First-principles data

formula; space group; method; remark; result
Ba2Al2Se5; P-3m1; rVV10; -; "Hill shear modulus 8.79 GPa; Young's modulus (Voigt–Reuss–Hill average) 24.59 GPa; single-crystal elastic constant C11 40.59 GPa; single-crystal elastic constant C12 37.12 GPa; single-crystal elastic constant C13 35.86 GPa"
Nb₄Co; I4/m; PET-OMat-S (machine-learned potential); -; "Hill shear modulus 33.95 GPa; Young's modulus (Voigt–Reuss–Hill average) 95.84 GPa; single-crystal elastic constant C11 230.7 GPa; single-crystal elastic constant C12 158.0 GPa; single-crystal elastic constant C13 147.8 GPa; single-crystal elastic constant C33 252.0 GPa"
WIn₂BiO₈; Cmmm; PET-MAD-S 1.6 (machine-learned potential); -; "Hill shear modulus 73.95 GPa; Young's modulus (Voigt–Reuss–Hill average) 194.3 GPa; Poisson's ratio (Hill) 0.314; isotropic aggregate V_P 5.835 km/s; S-wave velocity of the polycrystalline material 3.041 km/s; Θ_D (elastic) 431.0 K"
NiCuAl₂; R3m; EAM (force field); doubtful: it relaxed to a cell whose proportions differ from the given one's by over 8%; "Hill shear modulus 25.95 GPa; Young's modulus (Voigt–Reuss–Hill average) 69.97 GPa; single-crystal elastic constant C11 119.6 GPa; single-crystal elastic constant C12 66.82 GPa; single-crystal elastic constant C13 50.11 GPa; single-crystal elastic constant C33 119.6 GPa"